1. ZnO in #216: r2SCAN meta-GGA mean Bader charge (Zn) 1.28 e, mean Bader charge (O) -1.28 e